| Compound | Space group | Functional | Result |
|---|---|---|---|
| HfS$_5$SeZr | Pm, #6 | r2SCAN + SOC | spin-splitting energy ΔE (VB) 2 meV; spin splitting of the conduction band 1 meV; spin-splitting parameter α of the conduction band 0.06 eV Å |
| CuRbSe$_2$Zn | Cmme, #67 | r2SCAN + SOC | spin-splitting energy ΔE (VB) 0.00 meV; linear spin-splitting coefficient for holes 0.00 eV Å; spin splitting of the conduction band 0.00 meV; spin-splitting parameter α of the conduction band 0.00 eV Å |
| KCdIrCl6 | P312 | r2SCAN + SOC | spin-splitting energy ΔE (VB) 57 meV; spin splitting of the conduction band 13 meV |
| Ag2MgF4 | Cmmm | r2SCAN + SOC | spin-splitting energy ΔE (VB) 0.00 meV; linear spin-splitting coefficient for holes 0.00 eV Å; spin splitting of the conduction band 0.00 meV; spin-splitting parameter α of the conduction band 0.00 eV Å |
| CaPbMo2O8 | P-3m1 | r2SCAN + SOC | spin-splitting energy ΔE (VB) 0.00 meV; linear spin-splitting coefficient for holes 0.00 eV Å; spin splitting of the conduction band 0.00 meV; spin-splitting parameter α of the conduction band 0.00 eV Å |
| K$_2$Mg$_2$O$_3$ | P2$_1$/c, #14 | r2SCAN + SOC | spin-splitting energy ΔE (VB) 0.00 meV; linear spin-splitting coefficient for holes 0.00 eV Å; spin splitting of the conduction band 0.00 meV; spin-splitting parameter α of the conduction band 0.00 eV Å |
| Na3Ba2B6O12F | P63/m | r2SCAN + SOC | spin-splitting energy ΔE (VB) 0.00 meV; linear spin-splitting coefficient for holes 0.00 eV Å; spin splitting of the conduction band 0.00 meV; spin-splitting parameter α of the conduction band 0.00 eV Å |
| AgCl$_6$KTe | P312, #149 | r2SCAN + SOC | spin-splitting energy ΔE (VB) 26 meV; linear spin-splitting coefficient for holes 0.17 eV Å; spin splitting of the conduction band 210 meV |
| Po$_4$Ra$_3$Sr | Cmmm, #65 | r2SCAN + SOC | spin-splitting energy ΔE (VB) 0.00 meV; linear spin-splitting coefficient for holes 0.00 eV Å; spin splitting of the conduction band 0.00 meV; spin-splitting parameter α of the conduction band 0.00 eV Å |
| C$_{24}$H$_{16}$Cl$_4$I$_2$N$_4$O$_4$Ru$_2$ | P$\bar{1}$, #2 | r2SCAN + SOC | spin-splitting energy ΔE (VB) 0.00 meV; linear spin-splitting coefficient for holes 0.00 eV Å; spin splitting of the conduction band 0.00 meV; spin-splitting parameter α of the conduction band 0.00 eV Å |
| Cs$_3$GeS$_3$ | C2/m, #12 | r2SCAN + SOC | spin-splitting energy ΔE (VB) 0.00 meV; linear spin-splitting coefficient for holes 0.00 eV Å; spin splitting of the conduction band 0.00 meV; spin-splitting parameter α of the conduction band 0.00 eV Å |
| Na$_4$O$_4$Pb | P$\bar{1}$, #2 | r2SCAN + SOC | spin-splitting energy ΔE (VB) 0.00 meV; linear spin-splitting coefficient for holes 0.00 eV Å; spin splitting of the conduction band 0.00 meV; spin-splitting parameter α of the conduction band 0.00 eV Å |
| BrCl$_3$Pd | P1, #1 | r2SCAN + SOC | spin-splitting energy ΔE (VB) 5 meV; linear spin-splitting coefficient for holes 0.09 eV Å; spin splitting of the conduction band 17 meV; spin-splitting parameter α of the conduction band 0.11 eV Å |
| Br$_2$GeSr$_3$ | Immm, #71 | r2SCAN + SOC | spin-splitting energy ΔE (VB) 0.00 meV; linear spin-splitting coefficient for holes 0.00 eV Å; spin splitting of the conduction band 0.00 meV; spin-splitting parameter α of the conduction band 0.00 eV Å |
| Sb$_2$Se | P1, #1 | r2SCAN + SOC | spin-splitting energy ΔE (VB) 140 meV; spin splitting of the conduction band 25 meV; spin-splitting parameter α of the conduction band 0.58 eV Å |
| As$_2$FrPa | R$\bar{3}$m, #166 | r2SCAN + SOC | spin-splitting energy ΔE (VB) 0.00 meV; linear spin-splitting coefficient for holes 0.00 eV Å; spin splitting of the conduction band 0.00 meV; spin-splitting parameter α of the conduction band 0.00 eV Å |